Computed values

PET-OMat-S (machine-learned potential) predicts that cubic Sb1 Sn1 V6 in No. 200 has a ΔHf of -0.1 eV per atom.